Q: What does LDA give for Ca2Ir3As4 in No. 99?
A: The formation energy is -0.7 eV/atom.

Q: What does LDA give for CdZnSnO4 in No. 10 (remark: doubtful: it includes the strain energy of another functional's geometry)?
A: The formation energy is -1.7 eV/atom.

Q: What does SevenNet-0 (machine-learned potential) give for Ti4CoAu in P4/mmm?
A: The formation energy is -0.4 eV/atom.

Q: What does LAK give for Ti2PtNiSi2 in No. 160?
A: The formation energy is -0.8 eV/atom.

Task: estimate the LDA result for Cd5SSe4 in No. 87 (remark: doubtful: it includes the strain energy of another functional's geometry).
Answer: formation energy -0.5 eV/atom

Q: What does PET-OMat-S (machine-learned potential) give for Pb3ZnSeTe3 in No. 156?
A: The formation energy is -0.3 eV/atom.

Task: estimate the HSE06 result for YPd2Ge2 in P4/nmm.
Answer: formation energy -0.9 eV/atom

Task: estimate the vdW-DF2 result for CSe2 (carbon diselenide) in No. 164.
Answer: formation energy 1.5 eV/atom

Task: estimate the r2SCAN result for MgCd5Se6 in P-62m.
Answer: formation energy -0.8 eV/atom

Q: What does r2SCAN give for Mn3Au4In in No. 139 (remark: not the ground state; doubtful: it includes the strain energy of another functional's geometry)?
A: The formation energy is -0.3 eV/atom.

Q: What does PET-OMat-S (machine-learned potential) give for Ag2Li2TiS4 in I-42m?
A: The formation energy is -0.9 eV/atom.

Task: estimate the SevenNet-0 (machine-learned potential) result for DyGaH4F2 in No. 139.
Answer: formation energy -1.1 eV/atom

Q: What does rev-vdW-DF2 give for Ni2Al3 in No. 139?
A: The formation energy is -0.5 eV/atom.
When Ni2Al3 (hexagonal, P-3m1) is measured, the formation enthalpy is -282.4 kJ/mol (298 K).

Task: estimate the PET-OMat-S (machine-learned potential) result for HfNbTe4 in P-3m1 (remark: doubtful: it includes the strain energy of another functional's geometry).
Answer: formation energy -0.6 eV/atom

Task: estimate the HSE06 result for Ag2UF6 in No. 189.
Answer: formation energy -2.8 eV/atom

Task: estimate the r2SCAN result for Au6In2Sb in C2/m (remark: doubtful: it relaxed to a cell whose proportions differ from the given one's by over 8%).
Answer: formation energy -0.1 eV/atom

Q: What does PBEsol give for Ti3Au2In in No. 123?
A: The formation energy is -0.3 eV/atom.

Q: What does SevenNet-0 (machine-learned potential) give for Ba2YAgO4 in No. 123?
A: The formation energy is -2.4 eV/atom.

Task: estimate the PBEsol result for ZnCdTe2 in No. 160.
Answer: formation energy -0.4 eV/atom

Task: estimate the SevenNet-0 (machine-learned potential) result for Sn3CoNi12 in No. 123.
Answer: formation energy -0.1 eV/atom

Task: estimate the r2SCAN result for Ca4P2BrCl in No. 82.
Answer: formation energy -1.6 eV/atom

Q: What does HSE06 give for Pd4Ag3Al in No. 139?
A: The formation energy is -0.4 eV/atom.

Task: estimate the r2SCAN result for Pd4Ag2AlZn in P4/mmm.
Answer: formation energy -0.5 eV/atom

Q: What does PBEsol give for Pb2RuTaO6 in P4/mmm?
A: The formation energy is -1.7 eV/atom.

Q: What does r2SCAN give for CaCrIrGe2 in No. 119?
A: The formation energy is -0.6 eV/atom.

Task: estimate the r2SCAN result for SbInF6 in No. 148.
Answer: formation energy -2.6 eV/atom

Q: What does r2SCAN give for Ga8NAs4Sb3 in No. 160?
A: The formation energy is -0.2 eV/atom.

Q: What does r2SCAN give for BaSiSb2O8 in No. 12?
A: The formation energy is -2.1 eV/atom.

Q: What does rVV10 give for In4SeS in No. 164?
A: The formation energy is -0.4 eV/atom.

Task: estimate the r2SCAN-L result for Sn4Se5S in No. 12 (remark: doubtful: it includes the strain energy of another functional's geometry).
Answer: formation energy -0.4 eV/atom

Q: What does SevenNet-l3i5 (machine-learned potential) give for Nb2Co4Al3 in No. 164?
A: The formation energy is -0.5 eV/atom.

Task: estimate the SCAN result for LiTaO2 in No. 156 (P3m1 order with 25% unlike pairs) (remark: doubtful: it includes the strain energy of another functional's geometry).
Answer: formation energy -2.0 eV/atom